Simulation summary

According to hybrid DFT (HSE06), Zr incorporated on the Al sublattice complexed with a N monovacancy in w-aluminium nitride (charge 0, spin 1, about Cs symmetry, nucleus: Al with 3 N at 1.90 to 1.92 Å, 2.93 Å from the atom with the most spin, mean of 2 alike) (remark: the isotropic part lacks core polarization) has a smallest-magnitude principal component of A(²⁷Al) of 73.3 MHz, an intermediate-magnitude principal value of the ²⁷Al hyperfine tensor of 74.9 MHz and a largest-magnitude principal component of A(²⁷Al) of 97.1 MHz.